{"formula": "clean rutile TiO2(110) slab", "case": "ordered monolayer of the carboxylic acid C5H10O2 (R-COOH → RCOO* + H*, R = butyl, H* on a surface anion), Γ = 3.49 molecules nm⁻², 2/cell", "xc": "optB88-vdW on rev-vdW-DF2 geometries", "remark": "not checked against measurements; sensitive to the slab's thickness; protons moved, so the layer isn't quite the equation's product", "monolayer formation energy per molecule from the uncoated substrate and the vapor (negative values favorable) [eV]": -2.15}
{"formula": "migration of S atoms along the symmetric Σ7 [-111] tilt grain boundary on the (321) plane in fcc Ir", "xc": "GGA-PBEsol", "remark": "the same calculation in r2SCAN missed its lab check", "relative energy of substitutional S, referenced to the most stable S state there [eV]": 0.00, "energy of the S_Ir–V_Ir pair relative to the most stable S state there [eV]": 0.83, "energy penalty for S as an interstitial or interstitialcy relative to its most stable state there [eV]": 0.93}
{"formula": "alpha-germanium", "case": "palladium on a lattice site, total magnetic moment 0 μB for q = 0 and 1 μB for q = -1", "xc": "HSE", "remark": "the spin is unsure; the carrier changes its orbital on the way; such barriers missed their lab check, and real ones can be far lower", "electron capture barrier from Marcus theory (initial charge state 0) [eV]": 0.08}
{"formula": "hexagonal palladium silicide", "sg": "P-62m", "case": "silver at the palladium position, lowest-energy inequivalent site, rich limits bounded by the elemental phases or spontaneous vacancy formation, competing compounds not considered", "xc": "r²SCAN", "remark": "not checked against measurements", "dissolution energy of Ag from bulk Ag (Pd-rich) [eV]": 1.03, "dissolution energy of Ag from bulk Ag (Si-rich) [eV]": -0.01}